* a-SnO$_{2}$ with interstitial H, 156-atom model no. 5: r²SCAN (remark: a learned potential made the glass; not checked against measurements; the RPA puts such levels lower in energy) transition level below conduction band (+1/-1, between each charge's most stable site, counting only the hydride at -1) -1.42 eV
* polar orthorhombic HfO$_{2}$ (No. 29) with 3.12% of the anions replaced by C and 3.12% of the O sites vacant to balance charge, zero external stress, Hf$_{32}$C$_{2}$O$_{60}$ periodic cell, one domain, index 1 for the long axis and 3 for the polar axis, pointing along P relative to fluorite: r²SCAN (remark: not checked against measurements) piezoelectric constant e33 -1.13 C/m², piezoelectric constant e31 -1.56 C/m², piezoelectric constant e32 -1.12 C/m², piezoelectric constant e15 -0.09 C/m², piezoelectric constant e24 0.70 C/m²
* the aqueous oxidation of the Ge-Ge bond of GeH(OH)2-GeH3 (a cluster model of germanium) by ClO⁻, 3 further explicit waters, etchant at 1 mol/L, multistep oxidation: ωB97M-V/C-PCM//B3LYP-D4 (remark: this method missed its lab check; only the oxidant's O transfer was searched, and its Cl transfer may be much faster; ωB97M-V's barriers for Ge and SiGe are far above those from measured etch rates) Gibbs energy barrier at 25 °C (largest rise from the reactants or any minimum reached first) 74.1 kJ/mol, log10 of the Eyring rate per bond in s⁻¹ (25 °C, 1 mol/L of etchant) -0.2
* polar orthorhombic (Pca21) ZrO2 with Er on 6.25% of the cation sites and compensating vacancies on 1.56% of the O sites, clamped to the polar phase's (111) plane at +2% biaxial strain, in its own lowest orientation, one quasi-random Zr30Er2O63 cell: DFT-LDA (remark: not checked against measurements; 4f levels left out) calculated band gap (counting any defect levels) 3.40 eV